Relaxed structures from a DFT study of Cl on S's site at the perfect screw dislocation in ZnS (F-43m)

They can include metastable forms and reference structures, such as a clean host or a free molecule. Learned potentials proposed many of the starting structures, and made any amorphous part.

The defect in the dipole's cell (ClS287Zn288, net moment 0.7 μB), relaxed in r2SCAN:
576
Lattice="20.1315 -18.6379 1.9058 19.5898 18.6379 -1.9058 0 0 15.2456" pbc="T T T"
S 11.756 8.886 -0.886
Zn 24.974 6.643 -0.66
Zn 13.963 9.635 -0.655
Zn 27.185 9.745 -0.75
S 24.979 8.972 -0.603
S 13.967 11.963 -0.581
S 22.777 5.851 -0.543
Zn 18.361 6.574 -0.527
S 18.365 8.907 -0.525
Zn 20.56 9.706 -0.506
S 20.551 12.037 -0.383
Zn 16.155 12.764 -0.407
Zn 22.745 12.837 -0.426
S 22.698 15.166 -0.197
S 16.128 15.087 -0.14
Zn 18.303 15.906 -0.112
S 1.883 -0.381 0.167
Zn 4.064 0.427 0.217
S 35.006 -0.455 0.34
Zn 37.193 0.359 0.251
Zn 11.916 -2.745 0.395
S 8.47 -0.35 0.41
S 4.032 2.752 0.444
S 29.703 -3.452 0.584
Zn 6.223 3.535 0.619
Zn 32.73 3.452 0.636
S 6.226 5.865 0.667
Zn 29.657 -5.789 0.839
Zn 30.491 0.359 0.763
S 30.52 2.681 0.832
S 32.712 5.786 0.782
Zn 8.435 6.605 0.891
Zn 28.293 6.616 1.012
Zn 10.639 9.702 0.977
Zn 9.793 -5.761 1.126
S 10.657 2.677 1.068
S 12.858 5.771 1.138
S 28.289 8.95 1.128
Zn 10.635 0.348 1.162
S 26.086 5.862 1.224
S 7.591 -6.556 1.309
Zn 12.867 3.434 1.274
Zn 26.082 3.533 1.252
Zn 15.061 6.542 1.294
S 15.066 8.874 1.263
Zn 23.867 9.742 1.318
S 9.805 -3.43 1.36
S 28.328 -0.372 1.45
S 17.283 2.681 1.441
S 23.891 2.748 1.438
S 19.472 5.814 1.384
Zn 21.666 6.614 1.365
S 21.671 8.945 1.391
Zn 17.261 9.665 1.383
Zn 19.473 3.483 1.481
S 17.255 11.995 1.495
S 23.861 12.073 1.457
Zn 19.444 12.801 1.54
Zn 5.294 -2.663 1.638
Zn 31.803 -2.738 1.592
S 15.124 -0.46 1.564
Zn 17.307 0.351 1.645
Zn 23.913 0.425 1.648
S 21.735 -0.384 1.715
Zn 21.584 15.938 1.741
S 19.401 15.127 1.773
S 19.656 -3.512 2.044
Zn 21.836 -2.702 2.049
Zn 15.247 -2.765 2.065
S 5.169 -0.356 2.106
S 38.312 -0.415 2.127
Zn 0.775 0.394 2.096
S 26.283 -3.453 2.195
Zn 19.755 -15.153 2.32
S 17.515 -6.637 2.343
Zn 19.702 -5.838 2.282
S 13.079 -3.558 2.306
Zn 28.453 -2.631 2.307
Zn 33.863 0.321 2.292
Zn 7.341 0.449 2.318
S 17.561 -15.952 2.367
S 19.745 -12.822 2.427
Zn 21.94 -12.028 2.44
S 21.941 -9.695 2.423
Zn 17.522 -8.967 2.444
S 24.131 -6.571 2.356
Zn 15.327 -12.082 2.53
Zn 24.137 -8.906 2.493
Zn 13.103 -5.873 2.549
Zn 26.329 -5.79 2.474
S 31.679 -0.51 2.504
S 33.836 2.658 2.509
S 7.336 2.768 2.536
S 15.326 -9.751 2.576
S 28.565 -9.695 2.689
Zn 31.607 6.587 2.714
S 30.776 -6.598 2.775
Zn 29.4 3.493 2.779
S 9.544 5.814 2.826
Zn 10.902 -8.917 2.861
Zn 9.541 3.477 2.929
S 29.401 5.825 2.89
S 11.746 8.91 2.911
S 10.901 -6.583 2.985
Zn 11.75 6.572 3.013
Zn 24.974 6.645 3.14
Zn 27.185 9.747 3.06
Zn 32.978 -5.882 3.209
Zn 6.474 -5.782 3.247
S 11.805 -0.52 3.215
S 13.973 2.647 3.211
S 27.193 2.776 3.15
S 16.169 5.775 3.214
S 24.98 8.974 3.204
Zn 13.954 9.652 3.152
S 13.951 11.981 3.22
Zn 27.183 0.461 3.333
Zn 16.169 3.441 3.329
Zn 22.776 3.522 3.339
S 22.779 5.851 3.265
Zn 18.364 6.571 3.287
S 18.369 8.903 3.289
Zn 20.563 9.704 3.307
Zn 8.592 -2.619 3.418
Zn 13.981 0.306 3.424
S 20.588 2.719 3.396
S 20.554 12.035 3.431
Zn 16.143 12.769 3.401
Zn 22.747 12.835 3.386
S 32.959 -3.566 3.475
S 6.422 -3.446 3.495
S 18.432 -0.418 3.579
S 25.017 -0.355 3.574
Zn 20.612 0.393 3.595
S 22.7 15.164 3.616
Zn 35.132 -2.762 3.678
S 16.102 15.093 3.66
Zn 18.283 15.904 3.697
Zn 18.532 -2.736 3.922
S 16.359 -3.546 3.989
S 22.946 -3.479 3.988
Zn 25.12 -2.661 4.028
S 1.884 -0.381 3.98
Zn 4.064 0.427 4.03
S 35.001 -0.455 4.149
Zn 37.189 0.356 4.062
S 20.866 -15.918 4.213
S 20.815 -6.605 4.202
Zn 16.403 -5.868 4.244
Zn 23.004 -5.808 4.235
Zn 11.918 -2.744 4.207
S 8.471 -0.348 4.221
Zn 16.445 -15.187 4.294
Zn 23.056 -15.119 4.259
S 23.051 -12.788 4.349
Zn 18.632 -12.063 4.339
S 18.632 -9.731 4.348
Zn 20.826 -8.937 4.321
S 29.682 -3.44 4.347
S 4.033 2.752 4.256
S 16.436 -12.854 4.419
S 25.251 -9.67 4.415
S 14.214 -6.651 4.444
S 27.454 -6.562 4.411
Zn 6.223 3.537 4.43
Zn 32.73 3.457 4.444
Zn 25.248 -12.004 4.465
Zn 14.216 -8.977 4.495
Zn 30.503 0.373 4.531
S 6.226 5.867 4.479
Zn 27.456 -8.903 4.565
Zn 29.655 -5.775 4.626
S 30.518 2.697 4.642
S 32.713 5.791 4.593
S 12.009 -9.718 4.736
Zn 8.436 6.607 4.701
Zn 28.294 6.625 4.824
Zn 10.635 9.716 4.779
Zn 9.794 -5.76 4.937
S 10.658 2.68 4.878
S 12.857 5.78 4.943
S 28.29 8.958 4.94
Zn 10.636 0.351 4.973
S 26.082 5.887 5.035
S 7.592 -6.555 5.12
Zn 12.867 3.441 5.083
Zn 26.068 3.566 5.055
Zn 15.06 6.55 5.102
S 15.062 8.883 5.069
Zn 23.871 9.738 5.131
S 9.807 -3.429 5.172
S 28.317 -0.316 5.247
S 23.885 2.759 5.249
S 19.477 5.811 5.198
Zn 21.672 6.611 5.178
S 21.674 8.942 5.204
Zn 17.26 9.669 5.192
S 17.288 2.679 5.255
Zn 19.479 3.48 5.295
S 17.25 11.999 5.301
S 23.864 12.07 5.269
Zn 19.441 12.801 5.348
Zn 31.784 -2.747 5.372
S 15.129 -0.46 5.378
Zn 5.295 -2.663 5.45
S 21.721 -0.382 5.524
Zn 17.312 0.349 5.46
Zn 23.891 0.438 5.451
S 19.394 15.127 5.579
Zn 21.579 15.936 5.55
Zn 21.802 -2.699 5.846
S 19.633 -3.516 5.852
Zn 15.252 -2.764 5.88
S 5.17 -0.356 5.918
S 38.305 -0.416 5.939
Zn 0.77 0.391 5.908
S 26.244 -3.451 5.995
Zn 28.382 -2.571 5.977
Zn 19.753 -15.155 6.131
Zn 19.697 -5.842 6.092
S 13.082 -3.556 6.118
Zn 33.858 0.321 6.096
Zn 7.342 0.449 6.13
S 17.56 -15.953 6.178
S 19.744 -12.824 6.238
S 21.939 -9.696 6.235
S 17.511 -6.639 6.154
S 24.124 -6.572 6.166
Zn 15.327 -12.08 6.341
Zn 21.939 -12.03 6.251
Zn 17.521 -8.968 6.255
Zn 24.135 -8.908 6.302
Zn 26.321 -5.793 6.272
S 31.67 -0.507 6.29
S 33.833 2.659 6.317
S 7.337 2.769 6.347
S 15.325 -9.75 6.387
Zn 13.104 -5.87 6.362
S 28.565 -9.692 6.498
Zn 31.61 6.592 6.526
S 30.762 -6.582 6.583
Zn 29.405 3.505 6.589
S 9.544 5.817 6.636
Zn 10.904 -8.913 6.672
Zn 9.541 3.479 6.739
S 29.403 5.835 6.702
S 11.747 8.914 6.712
S 10.902 -6.579 6.797
Zn 11.75 6.574 6.82
Zn 27.187 9.748 6.875
Zn 32.967 -5.87 7.014
S 11.806 -0.519 7.026
S 13.973 2.65 7.019
S 27.182 2.827 6.954
S 16.169 5.778 7.022
Zn 24.978 6.644 6.964
S 24.982 8.974 7.021
Zn 13.954 9.66 6.959
S 13.946 11.992 7.027
Zn 6.475 -5.783 7.058
Zn 27.143 0.531 7.098
Zn 16.169 3.443 7.139
S 22.782 5.851 7.081
Zn 18.365 6.572 7.097
S 18.368 8.905 7.098
Zn 20.563 9.704 7.117
Zn 8.593 -2.619 7.23
Zn 13.982 0.308 7.234
S 20.594 2.718 7.213
Zn 22.781 3.523 7.159
S 20.554 12.035 7.239
Zn 16.143 12.77 7.208
Zn 22.747 12.834 7.196
S 32.93 -3.553 7.283
S 6.423 -3.447 7.307
S 18.438 -0.419 7.397
S 25.002 -0.343 7.376
Zn 20.619 0.391 7.418
S 22.699 15.163 7.425
Zn 35.11 -2.76 7.48
S 16.096 15.095 7.459
Zn 18.281 15.904 7.503
Zn 18.54 -2.736 7.746
S 16.364 -3.545 7.805
S 22.892 -3.489 7.788
Zn 25.03 -2.653 7.793
S 1.882 -0.383 7.791
Zn 4.063 0.426 7.84
Zn 37.179 0.354 7.872
S 20.864 -15.919 8.025
S 20.808 -6.609 8.014
Zn 22.998 -5.818 8.047
Zn 11.919 -2.743 8.019
S 34.988 -0.454 7.96
S 8.471 -0.349 8.032
Zn 16.443 -15.188 8.104
Zn 23.054 -15.121 8.071
Zn 20.823 -8.94 8.132
Zn 16.404 -5.867 8.057
S 4.032 2.751 8.067
S 16.435 -12.856 8.23
S 23.05 -12.79 8.16
Zn 18.631 -12.065 8.15
S 18.63 -9.733 8.159
S 25.249 -9.671 8.227
S 27.45 -6.566 8.214
S 29.69 -3.438 8.172
Zn 6.223 3.535 8.241
Zn 25.247 -12.006 8.276
Zn 14.218 -8.975 8.307
S 14.216 -6.649 8.256
Zn 30.544 0.371 8.296
Zn 32.73 3.46 8.253
S 6.226 5.866 8.29
Zn 27.455 -8.912 8.374
Zn 29.638 -5.768 8.439
S 30.52 2.696 8.448
S 32.714 5.793 8.404
S 12.011 -9.713 8.548
Zn 8.436 6.605 8.513
Zn 28.296 6.622 8.641
Zn 10.645 9.698 8.587
Zn 9.796 -5.759 8.749
S 10.657 2.68 8.689
Zn 10.636 0.351 8.784
S 12.856 5.78 8.75
S 28.291 8.955 8.754
S 7.593 -6.554 8.932
Zn 12.867 3.441 8.892
Zn 26.08 3.552 8.9
S 26.086 5.877 8.859
Zn 15.059 6.549 8.91
S 15.061 8.884 8.874
Zn 23.87 9.739 8.944
S 9.808 -3.428 8.984
S 28.296 -0.189 9.006
S 19.476 5.813 9.009
Zn 21.67 6.613 8.99
S 21.673 8.944 9.015
Zn 17.259 9.67 9
S 17.287 2.681 9.065
S 23.893 2.757 9.07
Zn 19.478 3.482 9.106
S 17.252 12.001 9.107
S 23.863 12.071 9.08
Zn 31.759 -2.722 9.193
Zn 28.039 -2.414 9.23
S 15.129 -0.459 9.188
Zn 19.443 12.802 9.157
Zn 5.295 -2.664 9.26
S 21.737 -0.382 9.347
Zn 17.312 0.351 9.273
Zn 23.91 0.437 9.281
S 19.395 15.128 9.384
Zn 21.58 15.937 9.359
S 19.652 -3.512 9.676
Zn 15.252 -2.763 9.693
Zn 21.829 -2.698 9.694
S 5.169 -0.358 9.729
S 38.304 -0.416 9.747
Zn 0.769 0.391 9.717
S 26.147 -3.465 9.768
Zn 19.75 -15.157 9.942
Zn 19.701 -5.838 9.908
S 13.082 -3.556 9.931
Zn 33.843 0.318 9.91
Zn 7.341 0.447 9.941
S 17.557 -15.955 9.989
S 19.743 -12.825 10.05
S 21.937 -9.697 10.046
S 17.514 -6.637 9.967
S 24.125 -6.574 9.98
Zn 21.937 -12.031 10.063
Zn 17.522 -8.966 10.068
Zn 24.132 -8.911 10.114
Zn 26.328 -5.813 10.074
S 31.645 -0.503 10.103
S 33.829 2.656 10.128
Zn 15.329 -12.08 10.152
S 15.327 -9.75 10.199
Zn 13.105 -5.871 10.174
S 7.336 2.767 10.158
S 28.566 -9.691 10.311
Zn 31.609 6.587 10.338
S 30.775 -6.586 10.391
Zn 29.411 3.486 10.409
S 9.544 5.813 10.448
Zn 10.904 -8.913 10.485
S 29.404 5.819 10.516
S 11.747 8.905 10.528
S 10.903 -6.58 10.609
Zn 9.54 3.475 10.551
Zn 11.752 6.565 10.631
Zn 27.186 9.747 10.687
Zn 32.982 -5.87 10.834
S 11.805 -0.519 10.836
S 13.971 2.65 10.829
S 27.201 2.775 10.793
S 16.166 5.779 10.831
Zn 24.976 6.644 10.779
S 24.98 8.974 10.834
Zn 13.956 9.648 10.769
S 13.96 11.981 10.833
Zn 6.475 -5.783 10.87
Zn 16.167 3.444 10.948
S 22.78 5.852 10.894
Zn 18.362 6.574 10.907
S 18.366 8.907 10.908
Zn 20.561 9.705 10.928
Zn 8.592 -2.62 11.041
Zn 13.98 0.308 11.045
Zn 27.194 0.46 11.013
S 20.592 2.719 11.025
Zn 22.779 3.524 10.974
S 20.552 12.036 11.05
Zn 16.154 12.774 11.02
Zn 22.746 12.835 11.007
S 32.936 -3.542 11.097
S 6.422 -3.447 11.118
S 18.439 -0.417 11.208
S 25.03 -0.347 11.208
Zn 20.62 0.393 11.231
S 22.698 15.164 11.235
Zn 35.135 -2.755 11.286
S 16.108 15.098 11.271
Zn 18.291 15.907 11.313
S 16.366 -3.544 11.617
S 22.967 -3.473 11.625
Zn 18.541 -2.734 11.56
S 1.881 -0.383 11.601
Zn 25.142 -2.636 11.697
Zn 4.062 0.425 11.651
Zn 37.186 0.358 11.681
S 20.863 -15.92 11.835
S 20.82 -6.602 11.826
Zn 11.918 -2.744 11.83
S 34.993 -0.451 11.765
S 8.47 -0.35 11.844
Zn 16.44 -15.189 11.915
Zn 23.053 -15.122 11.882
Zn 20.826 -8.935 11.945
Zn 16.405 -5.867 11.869
Zn 23.009 -5.803 11.865
S 4.031 2.75 11.878
S 16.435 -12.856 12.042
S 23.048 -12.791 11.972
Zn 18.631 -12.063 11.962
S 18.633 -9.73 11.971
S 25.245 -9.674 12.038
S 27.447 -6.568 12.039
Zn 25.245 -12.01 12.088
Zn 14.217 -8.977 12.118
S 14.217 -6.65 12.068
Zn 30.52 0.338 12.149
Zn 32.727 3.449 12.068
Zn 6.221 3.532 12.053
S 6.223 5.862 12.102
Zn 27.448 -8.923 12.189
S 32.712 5.784 12.216
Zn 29.683 -6.04 12.322
Cl 29.814 -3.609 12.258
S 30.521 2.668 12.269
Zn 8.433 6.596 12.326
S 12.01 -9.718 12.36
Zn 10.65 9.647 12.43
S 10.656 2.678 12.501
Zn 28.296 6.616 12.45
Zn 9.795 -5.76 12.561
Zn 10.635 0.349 12.596
S 12.855 5.776 12.564
S 28.29 8.95 12.564
S 7.592 -6.556 12.744
Zn 12.866 3.437 12.704
Zn 26.081 3.545 12.707
S 26.086 5.869 12.668
Zn 15.058 6.546 12.722
S 15.062 8.88 12.687
S 9.807 -3.429 12.795
S 19.473 5.814 12.819
Zn 21.666 6.614 12.802
S 21.67 8.945 12.826
Zn 17.259 9.669 12.813
Zn 23.867 9.74 12.755
S 28.367 -0.426 12.87
S 17.284 2.682 12.875
S 23.891 2.754 12.881
Zn 19.474 3.483 12.917
S 17.253 12.001 12.921
S 23.861 12.072 12.892
S 15.126 -0.459 12.999
Zn 19.444 12.803 12.97
Zn 5.294 -2.664 13.071
Zn 32.053 -2.7 13.09
Zn 17.309 0.352 13.082
Zn 23.911 0.434 13.103
S 21.737 -0.383 13.156
S 19.398 15.13 13.198
Zn 21.583 15.938 13.171
S 19.66 -3.51 13.484
Zn 15.25 -2.764 13.503
Zn 21.839 -2.701 13.499
S 5.169 -0.358 13.54
Zn 0.771 0.393 13.528
S 26.321 -3.457 13.618
S 38.306 -0.414 13.558
Zn 19.704 -5.837 13.718
S 13.081 -3.558 13.741
Zn 33.875 0.328 13.727
S 17.558 -15.953 13.8
Zn 19.752 -15.154 13.753
S 17.516 -6.637 13.778
S 24.134 -6.57 13.79
Zn 7.341 0.446 13.752
S 19.744 -12.823 13.861
Zn 21.938 -12.028 13.875
S 21.94 -9.695 13.858
Zn 17.522 -8.966 13.879
Zn 24.136 -8.907 13.929
Zn 26.33 -5.795 13.921
Zn 28.458 -2.581 13.909
S 31.693 -0.522 13.922
S 33.836 2.659 13.943
Zn 15.326 -12.083 13.964
S 15.326 -9.752 14.011
Zn 13.104 -5.872 13.985
S 7.335 2.765 13.97
S 28.563 -9.702 14.124
Zn 31.607 6.583 14.149
Zn 29.405 3.481 14.212
Zn 10.903 -8.916 14.296
S 30.801 -6.652 14.261
S 9.543 5.809 14.261
S 29.402 5.813 14.325
S 10.902 -6.583 14.42
Zn 9.54 3.472 14.363
Zn 11.753 6.551 14.452
S 11.803 -0.52 14.648
S 13.97 2.649 14.642
S 27.204 2.744 14.585
S 16.165 5.778 14.644
Zn 33.009 -5.912 14.652
Zn 6.473 -5.783 14.682
Zn 27.215 0.426 14.769
S 20.588 2.719 14.833
Zn 16.166 3.443 14.76
Zn 22.776 3.523 14.782
S 6.421 -3.447 14.929
Zn 8.591 -2.62 14.853
Zn 13.979 0.307 14.856
S 33.015 -3.599 14.973
S 18.435 -0.418 15.016
S 25.037 -0.366 15.009
Zn 20.616 0.393 15.037
Zn 35.179 -2.76 15.128
S 16.365 -3.545 15.426
S 22.974 -3.478 15.427
Zn 18.541 -2.735 15.365
Zn 25.158 -2.673 15.474
S 20.864 -15.918 15.646
S 20.82 -6.603 15.636
Zn 16.446 -15.186 15.728
Zn 23.055 -15.12 15.693
Zn 16.404 -5.867 15.679
Zn 23.01 -5.807 15.674
S 23.05 -12.789 15.783
Zn 18.633 -12.062 15.774
S 18.633 -9.73 15.782
S 25.251 -9.671 15.85
Zn 20.827 -8.935 15.756
S 16.436 -12.854 15.853
Zn 25.247 -12.006 15.9
Zn 14.216 -8.978 15.929
S 14.216 -6.652 15.879
S 27.457 -6.567 15.85
Zn 27.457 -8.91 16.003
S 12.009 -9.721 16.171
